First-principles data

When monoclinic LiLa2SbO6 in C2/m, no. 12 is calculated with DFT-r2SCAN, the net magnetic moment is 0.0 μB per atom.
When monoclinic aluminum hafnium fluoride (AlHfF7) in P2_1, no. 4 (temperature: 300) is calculated with DFT-r2SCAN, the lattice thermal conductivity in its best direction at 300 K by the Boltzmann equation in r2SCAN is 5.44 W/(m K), the mean lattice thermal conductivity with one isotope of each element at 300 K by the Boltzmann equation in r2SCAN is 4.83 W/(m K), the share of the heat-carrying phonons' scattering that is by four-phonon collisions at 300 K by the Boltzmann equation in r2SCAN is 8 % and the free path beyond which half of the heat is carried at 300 K by the Boltzmann equation in r2SCAN is 19.7 nm.